| Compound | Symmetry | Method | Remark | top zone-centre optical mode [cm^-1] |
|---|---|---|---|---|
| AgCu2AsO4 | I-42m | r²SCAN | without LO-TO splitting | 728 |